Formula, Space group, System, Theory, Result, measured
Cs2NaAsBrCl5, I4mm, -, HSE06, calculated band-gap energy 3.77 eV, -
V2Si, I4/mcm, on the lattice of Mo2Si, LDA (VWN), density of states N(E) averaged over approximately EF ± 0.2 eV 1.210 states/eV per atom, -
Ti4GeC2S, P-6m2, -, LDA, average volume per atom 12.3 Å3/atom, -
AgInTe2, I-42m, -0.5% biaxial strain in the (110) plane, PBEsol, elastic strain energy 0.250 meV/atom; mean biaxial stress (tension positive) -0.246 GPa, -
B3 BeTe, -, -, HSE12, "calculated direct gap Eg,dir 4.768 eV", smallest direct gap = 4.1 eV (298 K)
CoNi5PtRu, "P4/mmm, no. 123", -, PBEsol, elastic stiffness coefficient c13 196.2 GPa; elastic stiffness coefficient c33 334.0 GPa; elastic stiffness coefficient c44 150.6 GPa; largest on-site spin moment 1.768 μB; Voigt-Reuss-Hill Poisson ratio ν_VRH 0.301; aggregate compressional wave velocity VP 5.771 km/s, -
IrLaP2Ru, "I-4m2, no. 119", -, vdW-DF2, heat of formation -0.87 eV per atom, -
ILi4N, "P4/nmm, no. 129", -, HSE06+D3, average volume per atom 20.7 Å3/atom, -